Calculated properties

## adsorbate-free Si(001)-(2×1) strained biaxially by −3.0% in the surface plane, reaction Si2H6(g) → SiH3* + SiH3* (dissociative adsorption; the two halves go to facing atoms of two dimer rows) at whichever two nearby dimer atoms give the lowest path (bare Si and bare Si), 2.22 nm² cell
r2SCAN+rVV10 results
Si-Si distance at the transition state (a bond that the reaction forms, shorter of two): 2.81 Å
Si-Si distance at the transition state (a bond that the reaction forms, longer of two): 3.19 Å
TS bond length of the Si–Si bond that is cleaved: 2.45 angstrom
lower limit of the transition-state imaginary frequency: 91 1/cm